Computed values

Cd$_{3}$Zn$_{2}$S$_{2}$Se$_{3}$ [R3m], (11-20) surface, thickness t = 6.1 Å
functional: PBEsol+D3(BJ)
remark: doubtful: it includes the strain energy of another functional's geometry
surface energy: 0.65 J/m2

CsZnAs [C2/m], (010) surface, thickness t = 6.3 Å
functional: LDA+U
remark: doubtful: it includes the strain energy of another functional's geometry
surface energy: 0.51 J/m2